Simulation summary

compound  space group  case  functional  remark  energy of substitution [eV]
tetragonal Sr₈Sb₅Te  I4̄  Ba replacing Sr (Ba_{Sr}) (site 1 of 2), 1-in-16 replacement  DFT (LDA)  doubtful: it includes the strain energy of another functional's geometry  0.07
tetragonal YAgTe₂O₈  I4̄  Se replacing Te (Se_{Te}) (site 1 of 2), 1-in-8 replacement  SG4  -  0.90
SrY2F8  P4/mmm  S substituting for F, 1 in 24  SevenNet-l3i5+D3(BJ) (machine-learned potential)  -  5.75
cubic Ti₃Sn  Pm3̄m  Mo replacing Sn (Mo_{Sn}), 1-in-8 replacement  r2SCAN+D3(BJ)  doubtful: it includes the strain energy of another functional's geometry  1.30
A15 Nb₃Sn  -  Ni replacing Sn (Ni_{Sn}), 1-in-8 replacement  SevenNet-0 (machine-learned potential)  -  1.07
LN-type ZnTiO₃  -  Cr replacing Zn (Cr_{Zn}), 1-in-8 replacement  DFT-PBEsol  doubtful: the cell isn't fully relaxed  -0.05
monoclinic LiBa₂ReN₄  P2₁/m  Tc replacing Re (Tc_{Re}), 1-in-4 replacement  DFT-r2SCAN  doubtful: two programs disagree under PBEsol  0.87
orthorhombic GaAl₅P₃Sb₃  Pmm2  N replacing P (N_{P}) (site 2 of 2), 1-in-6 replacement  DFT-HSE06  -  0.78
La12AgAl3  P4/mmm  Ga substituting for Al (site 2 of 2), 1 in 6  PET-MAD-S 1.6 (machine-learned potential)  -  -0.23
B20 RuGe  -  Se replacing Ru (Se_{Ru}), 1-in-16 replacement  PET-OMat-S (machine-learned potential)  -  2.20
trigonal In₆Se₅S  P3m1  Zn replacing In (Zn_{In}) (site 2 of 6), 1-in-18 replacement  r2SCAN+D3(BJ)-ATM  -  0.87
triclinic Sc₃S₄  P1̄  Se replacing S (Se_{S}) (4-fold site), 1-in-16 replacement  PET-OMat-S (machine-learned potential)  -  0.45